First-principles data

1. C54 titanium disilicide (Fddd), (001) slab, 8.5 Å film: PET-OMat-S (machine-learned potential) surface energy per unit area 1.70 J/m2
2. ordered W<sub>0.5</sub>Mo<sub>0.5</sub>Te<sub>2</sub> (Pmmn), nanosheet, 4 layers: HSE06@PBE E<sub>vac</sub> − E<sub>CBM</sub> 3.53 eV